{"compound": "TaWCo6", "space_group": "P4/mmm", "method": "DFT (PBEsol)", "unit cell dimension a [Å]": 3.568, "unit cell dimension c [Å]": 7.134, "mass per unit volume [g/cm³]": 13.13, "mean nearest-neighbour distance [Å]": 2.501, "minimum first-shell distance around Ta [Å]": 2.523, "longest Ta bond length in the first coordination shell [Å]": 2.552}
{"compound": "ScTaO4", "space_group": "P-4m2", "system": "at 3 GPa", "method": "DFT (PBEsol)", "unit cell dimension a [Å]": 3.469, "unit cell dimension c [Å]": 5.099, "mass per unit volume [g/cm³]": 7.846, "mean nearest-neighbour distance [Å]": 2.010, "minimum first-shell distance around O [Å]": 1.976, "longest O bond length in the first coordination shell [Å]": 2.044}
{"compound": "ordered K0.5Li0.5HS", "space_group": "P-4m2", "system": "external pressure of 4 GPa", "method": "DFT (PBEsol)", "unit cell dimension a [Å]": 5.224, "unit cell dimension c [Å]": 3.490, "mass per unit volume [g/cm³]": 1.956, "mean nearest-neighbour distance [Å]": 1.834, "minimum first-shell distance around K [Å]": 2.787, "longest K bond length in the first coordination shell [Å]": 2.859}
{"compound": "HfMnPt", "space_group": "P-62c", "method": "DFT (PBE)", "unit cell dimension a [Å]": 7.136, "unit cell dimension c [Å]": 7.086}